Formula; System; Theory; Remark; Average bond-vector distortion on doping, cation layer 1 counted from the dopant side [Å]; Average bond-vector distortion on doping, cation layer 2 counted from the dopant side [Å]; Average bond-vector distortion on doping, cation layer 3 counted from the dopant side [Å]; Average bond-vector distortion on doping, cation layer 4 counted from the dopant side [Å]; Average bond-vector distortion on doping, cation layer 5 counted from the dopant side [Å]; Average bond-vector distortion on doping, cation layer 6 counted from the dopant side [Å]
freestanding (101)-oriented tetragonal ZrO2 (P42/nmc) thin film with a thickness of 6 cation layers; indices based on a 3.6 × 3.6 × 5.2 Å cell, adsorbate-free, 1 Ce on the Zr sublattice per 45 Å² cell, dopants in the second cation plane from the surface; r²SCAN+rVV10; not checked against measurements; 0.22; 0.14; 0.06; 0.02; 0.01; 0.02